First-principles data

ScRe2 (space group P63/mmc)
functional: r2SCAN meta-GGA
net magnetization: 0.00 μ_B/atom

Ba2S3 (space group C2/m, #12)
functional: r²SCAN+rVV10
net magnetization: 0.00 μ_B/atom

YPd2O4 (space group I41/a)
functional: r2SCAN meta-GGA
net magnetization: 0.00 μ_B/atom

Tb2PtGe3 (space group P6/mmm, #191)
functional: r2SCAN meta-GGA
remark: 4f moments left out
net magnetization: 0.00 μ_B/atom

Fe3Ni (space group Cmmm)
functional: r2SCAN meta-GGA
net magnetization: 2.21 μ_B/atom

C14 Laves phase ScTc2
functional: r2SCAN meta-GGA
net magnetization: 0.00 μ_B/atom

Ti4MnRu3 (space group P4/mmm)
functional: r2SCAN meta-GGA
remark: the magnetic order is undecided
net magnetization: 0.13 μ_B/atom

CaVTeO6 (space group P-31c, #163)
functional: r²SCAN+U
net magnetization: 0.00 μ_B/atom

CaTaN2 (space group R-3m, #166)
functional: DFT (PBEsol)
net magnetization: 0.00 μ_B/atom

V5Si3B (space group P63/mcm)
functional: r2SCAN meta-GGA
net magnetization: 0.00 μ_B/atom

Co2MnSi (space group Imm2, #44)
functional: r2SCAN meta-GGA
net magnetization: 1.51 μ_B/atom
lab value: Co2MnSi (Fm-3m): saturation moment per atom = 1.27 μB

TiRuAs (space group Ima2, #46)
functional: r2SCAN meta-GGA
remark: the magnetic order is undecided
net magnetization: 0.10 μ_B/atom